| formula | space group | theory | remark | excess enthalpy over a mechanical mixture of P21/m CsHS and P21/m CsHSe [meV/atom] |
|---|---|---|---|---|
| Cs4H4SeS3 | Cm | PBEsol | doubtful: the cell and its end members may not have kept one structure | 1.655 |